Computed values

C10H10ClN3O2S (P-1)
functional: r²SCAN+rVV10
C 2p PDOS per atom integrated over occupied states: 2.8
centre of gravity of the occupied C 2p states with respect to the top of the valence band: -5.44 eV
H 1s PDOS per atom integrated over occupied states: 0.7
centre of gravity of the occupied H 1s states with respect to the top of the valence band: -5.99 eV
O 2p PDOS per atom integrated over occupied states: 4.4
centre of gravity of the occupied O 2p states with respect to the top of the valence band: -3.81 eV

CdF6Rb3 (P2_1/c)
functional: DFT-r2SCAN
Rb 4p PDOS per atom integrated over occupied states: 6.0
centroid of the occupied Rb 4p PDOS (EF = 0): -7.65 eV
Cd 4d PDOS per atom integrated over occupied states: 9.7
centroid of the occupied Cd 4d PDOS (EF = 0): -5.66 eV
F 2p PDOS per atom integrated over occupied states: 5.7
centroid of the occupied F 2p PDOS (EF = 0): -1.55 eV

CaF12Nb2 (C2)
functional: r²SCAN+rVV10
Nb 4d PDOS per atom integrated over occupied states: 2.2
centre of gravity of the occupied Nb 4d states with respect to the top of the valence band: -2.76 eV
F 2p PDOS per atom integrated over occupied states: 5.5
centre of gravity of the occupied F 2p states with respect to the top of the valence band: -1.20 eV

Sr2VMoO6 (Pmmm)
functional: r²SCAN+U
V 3d PDOS per atom integrated over occupied states: 3.0
centre of gravity of the occupied V 3d states with respect to the top of the valence band: -3.40 eV
Mo 4d PDOS per atom integrated over occupied states: 3.7
centre of gravity of the occupied Mo 4d states with respect to the top of the valence band: -5.09 eV
O 2p PDOS per atom integrated over occupied states: 5.1
centre of gravity of the occupied O 2p states with respect to the top of the valence band: -4.33 eV

C13H10F2N2O3 (P-1)
functional: r²SCAN+rVV10
C 2p PDOS per atom integrated over occupied states: 2.6
centre of gravity of the occupied C 2p states with respect to the top of the valence band: -4.71 eV
H 1s PDOS per atom integrated over occupied states: 0.6
centre of gravity of the occupied H 1s states with respect to the top of the valence band: -5.89 eV
O 2p PDOS per atom integrated over occupied states: 4.7
centre of gravity of the occupied O 2p states with respect to the top of the valence band: -2.82 eV

Au5PdSn8 (I-4)
functional: DFT-r2SCAN
Pd 4d PDOS per atom integrated over occupied states: 9.3
centroid of the occupied Pd 4d PDOS (EF = 0): -3.21 eV
Au 5d PDOS per atom integrated over occupied states: 9.6
centroid of the occupied Au 5d PDOS (EF = 0): -4.85 eV
Sn 5s PDOS per atom integrated over occupied states: 1.7
centroid of the occupied Sn 5s PDOS (EF = 0): -6.77 eV

MoPt4Ti5 (P4/mmm)
functional: DFT-r2SCAN
Ti 3d PDOS per atom integrated over occupied states: 2.8
centroid of the occupied Ti 3d PDOS (EF = 0): -2.34 eV
Mo 4d PDOS per atom integrated over occupied states: 5.5
centroid of the occupied Mo 4d PDOS (EF = 0): -1.77 eV
Pt 5d PDOS per atom integrated over occupied states: 8.9
centroid of the occupied Pt 5d PDOS (EF = 0): -4.29 eV

InRu4Zr3 (R-3m)
functional: DFT-r2SCAN
In 5p PDOS per atom integrated over occupied states: 2.2
centroid of the occupied In 5p PDOS (EF = 0): -3.13 eV

Fe3O12Sr4Zn (Im-3m)
functional: r²SCAN+U
Zn 3d PDOS per atom integrated over occupied states: 9.8
centroid of the occupied Zn 3d PDOS (EF = 0): -4.91 eV
Fe 3d PDOS per atom integrated over occupied states: 5.6
centroid of the occupied Fe 3d PDOS (EF = 0): -5.58 eV
O 2p PDOS per atom integrated over occupied states: 5.1
centroid of the occupied O 2p PDOS (EF = 0): -2.29 eV

As2K2S6Zr (P-3)
functional: r²SCAN+rVV10
K 3p PDOS per atom integrated over occupied states: 6.0
centre of gravity of the occupied K 3p states with respect to the top of the valence band: -12.85 eV
Zr 4d PDOS per atom integrated over occupied states: 2.5
As 4s PDOS per atom integrated over occupied states: 1.8
centre of gravity of the occupied As 4s states with respect to the top of the valence band: -10.00 eV
As 4p PDOS per atom integrated over occupied states: 2.8

RuZn5 (Cmmm)
functional: DFT-r2SCAN
Ru 4d PDOS per atom integrated over occupied states: 8.0
centroid of the occupied Ru 4d PDOS (EF = 0): -2.35 eV
Zn 3d PDOS per atom integrated over occupied states: 10
centroid of the occupied Zn 3d PDOS (EF = 0): -7.81 eV

Ba2HfN4Ti (P4mm)
functional: DFT-r2SCAN
N 2p PDOS per atom integrated over occupied states: 4.3
centre of gravity of the occupied N 2p states with respect to the top of the valence band: -1.97 eV

Au3Ba2IrSn4 (P-4m2)
functional: DFT-r2SCAN
Sn 5s PDOS per atom integrated over occupied states: 1.6
centroid of the occupied Sn 5s PDOS (EF = 0): -7.48 eV
Sn 5p PDOS per atom integrated over occupied states: 3.0
centroid of the occupied Sn 5p PDOS (EF = 0): -3.06 eV

Ba4Pt9In13 (P-6m2)
functional: DFT-r2SCAN
Ba 5p PDOS per atom integrated over occupied states: 5.9
centroid of the occupied Ba 5p PDOS (EF = 0): -13.48 eV
Pt 5d PDOS per atom integrated over occupied states: 9.1
centroid of the occupied Pt 5d PDOS (EF = 0): -3.12 eV
In 5s PDOS per atom integrated over occupied states: 1.2
centroid of the occupied In 5s PDOS (EF = 0): -5.66 eV

InTe3Y (Ama2)
functional: r²SCAN+rVV10
Y 4d PDOS per atom integrated over occupied states: 1.8
In 5s PDOS per atom integrated over occupied states: 1.1
centre of gravity of the occupied In 5s states with respect to the top of the valence band: -5.89 eV
In 5p PDOS per atom integrated over occupied states: 1.7
Te 5s PDOS per atom integrated over occupied states: 1.7
centre of gravity of the occupied Te 5s states with respect to the top of the valence band: -10.52 eV

B4Co11Er3 (P6/mmm)
functional: DFT-r2SCAN
Er 5d PDOS per atom integrated over occupied states: 2.3
centroid of the occupied Er 5d PDOS (EF = 0): -2.92 eV
Co 3d PDOS per atom integrated over occupied states: 7.8
centroid of the occupied Co 3d PDOS (EF = 0): -2.50 eV
B 2p PDOS per atom integrated over occupied states: 2.7
centroid of the occupied B 2p PDOS (EF = 0): -4.13 eV